Computed values

Compound & System & Method & Remark & Result \\
\hline
N on O's site with added H near the interface of amorphous Al2O3 on amorphous InGa3Zn2O8 & 0.2 Å into the amorphous InGa3Zn2O8 from interface 1 & TASK & one site in one model; a metastable level in HSE06; the glass itself may hold the carrier; the passivant doesn't stay bonded at the defect; includes a wider rearrangement of the stack; an unsure charge correction; its depth differs with its charge; the same calculation in HSE06 missed its lab check & (+6/+5) charge transition level above the a-InGa$_{3}$Zn$_{2}$O$_{8}$ VBM 0.26 eV \\
zinc on the hafnium site near the interface of a-HfO$_{2}$ on a-InGa$_{3}$Zn$_{2}$O$_{8}$ & z = 1.0 Å into a-HfO$_{2}$ (z = 0 at interface 1), bonding neighbors: 5 O & r²SCAN & one site in one model; a metastable level in HSE06; the glass itself may hold the carrier; involves a charge at which the stack's own anions bond to each other; the same calculation in HSE06 missed its lab check & (0/-1) charge transition level above the a-InGa$_{3}$Zn$_{2}$O$_{8}$ VBM 1.40 eV \\